First-principles data

Task: estimate the GGA-PBEsol result for a neutral Al vacancy defect in L12 Al3Sc (32-atom cell).
Answer: density of states N(E) averaged over approximately EF ± 0.4 eV 0.354 states/eV per atom

Q: What does r²SCAN give for CoO4Pt in I4_1md, no. 109?
A: The density of states N(E) averaged over approximately EF ± 0.4 eV is 0.450 states/eV per atom and the highest spin moment of any atom is 0.290 μB.

Q: What does HSE give for V substituting for Ti in Ba2ZrTiO6 in Fm-3m (1 in 4)?
A: The calculated gap between the highest occupied and lowest unoccupied levels is 2.390 eV, the total magnetic moment per cell is 1 μB and the highest spin moment of any atom is 0.957 μB.

Q: What does r²SCAN+SOC give for a neutral Hf-on-Nb antisite (site 1 of 3) in HfNb3WC5 in R3m (40-atom cell)?
A: The density of states N(E) averaged over approximately EF ± 0.4 eV is 0.306 states/eV per atom.

Task: estimate the r²SCAN result for a (100) slab of CsH3Na2 in Immm, no. 71 (8.2 Å film).
Answer: surface energy γ 0.29 J m⁻²

Task: estimate the PET-OMat-S (machine-learned potential) result for a (010) slab of Cd5SSeTe3 in Cm, no. 8 (8.9 Å film).
Answer: surface energy γ 0.20 J m⁻²

Task: estimate the r²SCAN result for Ge3Ni2RhSc3 in Amm2, no. 38.
Answer: density of states N(E) averaged over approximately EF ± 0.4 eV 0.486 states/eV per atom

Task: estimate the r²SCAN result for a (001) surface slab of NaP (about 10 Å thick, with K for the outermost Na).
Answer: conduction band minimum below the vacuum level 0.62 eV

Task: estimate the r²SCAN result for a (110) slab of Pd3Se4 in C2/m, no. 12 (10.9 Å film).
Answer: surface energy γ 0.49 J m⁻²

Task: estimate the LDA result for a neutral Cu vacancy defect (6-fold site) in Cu2O4Zn in R3m, no. 160 (28-atom cell).
Answer: density of states N(E) averaged over approximately EF ± 0.4 eV 0.769 states/eV per atom

Task: estimate the r²SCAN+rVV10 result for Ga incorporated on the Ge sublattice in GePdSe3 in C2/m, no. 12 (1 in 6).
Answer: unit-cell parameter a 14.62 angstrom, b 3.646 angstrom, c 9.351 angstrom, ⟨dNN⟩ (dopant site, 4-fold coordination) 2.401 angstrom and ΔV/V (per-atom volumes) -1.572 %

Task: estimate the r²SCAN+rVV10 result for Ta6TiW in Pm-3, no. 200.
Answer: density of states N(E) averaged over approximately EF ± 0.4 eV 0.906 states/eV per atom

Q: What does TASK give for a (100) slab of ThCr2Si2-type Fe2Ge2Np (4.0 Å film) (remark: doubtful)?
A: The workfunction is 4.26 eV.

Q: What does SCAN+rVV10 give for Au5Ga2LaSn in P4/mmm, no. 123?
A: The density of states N(E) averaged over approximately EF ± 0.4 eV is 0.374 states/eV per atom.

Q: What does r²SCAN give for Cu4SSe5Si2 in Cm, no. 8?
A: The ΔEf is -0.38 eV/atom.

Q: What does MS-PBEl give for a (11-20) slab of AsBa3 in R-3m, no. 166 (9.2 Å film)?
A: The workfunction is 2.14 eV.